Computed values

[PET-MAD-S 1.6 (machine-learned potential)] Al5RhTi4 (#123) (remark: without LO-TO splitting): ω_max(Γ) = 355 cm^-1